Within r2SCAN+rVV10//rev-vdW-DF2, SiHCl₃ adsorbed on the O-precovered (7.7 nm⁻²), Co/Si-terminated CoSi(100) surface (lateral cell area: 1.17 nm²) (remark: the same calculation in rev-vdW-DF2 missed its lab check on clean surfaces; the surface itself rearranges; the energy of spin polarization is rev-vdW-DF2's; the layer rearranges into a lower form than its reference; an adsorbed state may be short-lived; it may split as it lands; the layer has a lower arrangement that the search missed; the slab's lower magnetic state isn't used) is found to have an Ead (negative = bound) of -0.99 eV. the reaction CH3CH(CH3)CH3* → CH3CH(CH2)CH3* + H* on Al-terminated Al3Ti(110) was studied in rev-vdW-DF2 (remark: not checked against measurements), where its ΔE of reaction with adsorbates at infinite separation equals 0.57 eV. Within PBEsol (partly with r2SCAN force constants) + T-matrix and Boltzmann transport, a beryllium substitutional on gallium (Be_{Ga}) in zinc blende GaAs in F4̄3m, #216 (q = -1, defect density 1×10²⁰ cm⁻³, without phonon-carrier scattering) (remark: the same calculation in r2SCAN missed its lab check on dopants that give free carriers; the defect's scattering is probably a little low) is found to have an average phonon-defect scattering rate at 0.5 THz due to force-constant changes only of 0.0027 ns⁻¹, an average phonon-defect scattering rate at 1 THz due to force-constant changes only of 0.064 ns⁻¹, an average phonon-defect scattering rate at 1.5 THz due to force-constant changes only of 0.65 ns⁻¹, an average phonon-defect scattering rate at 2 THz due to force-constant changes only of 6.4 ns⁻¹, an average phonon-defect scattering rate at 3 THz due to force-constant changes only of 15 ns⁻¹ and an average phonon-defect scattering rate at 4 THz due to force-constant changes only of 4.4 ns⁻¹. Within r2SCAN+rVV10, polar orthorhombic (Pca21) HfO2 with Y on 6.25% of the cation sites and Nb on 6.25% of the cation sites ((001) film at +2% biaxial strain, one quasi-random Hf28Y2Nb2O64 cell) is found to have an effective number of nearest neighbors of Y of 6.7, an average length of bonds to Y of 2.277 angstrom, an effective number of nearest neighbors of Hf of 6.6, an average length of bonds to Hf of 2.142 angstrom, an effective number of nearest neighbors of Nb of 6.1 and an average length of bonds to Nb of 2.040 angstrom. Within r2SCAN+rVV10 on rev-vdW-DF2 geometries, an ordered monolayer of the phosphonic acid C6H7O3P (R-PO(OH)2 → RPO3H* + ½ H2, R = phenyl) on unmodified ruthenium (0001) (1-molecule cell, 3.17 molecules/nm²) (remark: not checked against measurements) is found to have an average reaction energy per adsorbate (uncoated surface and gas as reference, negative = favourable) of -2.59 eV and a bare-substrate work function of 5.17 eV. An O atom (bonded to 4 Hf at 2.08 to 2.17 Å; 4.1 Å into the monoclinic HfO2(010) from the electrode's outer plane) in a stack of monoclinic HfO2(010) between Mo(110) electrodes was studied in LAK ΔSCF on r2SCAN geometries (remark: atoms' shifts narrowly missed their lab check; one small model of the interface; the shift's zero is unsure by a few tenths of an eV), where its O 1s BE shift (reference: mean peak position in monoclinic HfO₂(010), 3–5.5 Å from the metal) equals 0.38 eV. Tricarbonyl(cycloheptatriene)molybdenum adsorbed on a full inhibitor layer of aniline (bound by aniline → C6H6N* + ½ H2; 2.0 per nm²) on bare W(110) slab (slab cell with a surface area of 1.48 nm²) was studied in transition-state theory on optB88-vdW//r2SCAN+rVV10 (remark: not checked against measurements; with estimated vibrations), where its Arrhenius parameter Ea of molecular desorption at 250 °C equals 1.15 eV, its log10 of the molecular desorption rate constant in s⁻¹ at 150 °C equals 7.9, its log10 of the molecular desorption rate constant in s⁻¹ at 250 °C equals 10.6 and its log10 of the molecular desorption rate constant in s⁻¹ at 350 °C equals 12.3. ZB AlN containing 12.5% magnesium and 12.5% silicon (cation basis) (fully relaxed Al₃₆Mg₆Si₆N₄₈ supercell, one special quasi-random structure) was studied in r2SCAN+rVV10 (remark: the same calculation in HSE06 missed its lab check), where its calculated VBM–CBM gap (counting any defect levels) equals 3.00 eV.